| crystal | space group | functional | remark | intrinsic conductivity normalised by the relaxation time τ at room temperature [×10¹⁸ per Ω m s] | intrinsic conductivity normalised by the relaxation time τ at 600 K [×10¹⁸ per Ω m s] | intrinsic conductivity normalised by the relaxation time τ at 900 K [×10¹⁸ per Ω m s] |
|---|---|---|---|---|---|---|
| Bi3Te2S | P-3m1 | r2SCAN with spin–orbit coupling | The undoped crystal's own electrons and holes change the coefficient by 10 μV/K or more up to 10¹⁹ per cm³ at 300 K, up to 10²⁰ at 600 K and up to 10²⁰ at 900 K, and the second set's often at heavier doping and lower temperature too. Those values hang on the gap, and on giving electrons and holes the same relaxation time. r2SCAN usually makes a gap too narrow. HSE06 gives these bands a gap of 0.05 eV | 2.1 | 5.8 | 9.0 |